When gaseous HMe-amd⁺ (doublet, cation of: N,N'-dimethylacetamidine) is calculated with ωB97X-D3(BJ), the highest Hirshfeld spin population on one CH3 group is 0.14, the Hirshfeld spin population on the N atom that bears no H is 0.67, the Hirshfeld spin population on the C atom that bears no H is 0.04 and the Hirshfeld spin population on the NH group is 0.09.